| Compound | Case | Theory | Remark | Result |
|---|---|---|---|---|
| amorphous SiO2 surface with an OH density of 4.1 nm⁻² | full inhibitor layer of trichloro(propyl)silane (bound by Si(nPr)Cl3 + H* → SiC3H7Cl2* + HCl), lateral cell area 1.45 nm², 2.8 molecules per square nanometre | r²SCAN+rVV10 | one patch of a glass that a learned potential made; the slab has a lower form; this layer may not form | HOMO level of the slab relative to vacuum -7.45 eV; slab CBM vs. vacuum -1.86 eV |
| silicon (100) surface, initially bare with p(2×2) buckled dimers, with 8.5 × 10¹⁴ H atoms/cm² adsorbed | surface unit cell of 1.18 nm² | r²SCAN+rVV10 | a rebuilt layer, which a real surface needn't reach; this method missed its lab check on level shifts | slab VBM vs. vacuum -5.24 eV; LUMO level of the slab relative to vacuum -3.75 eV |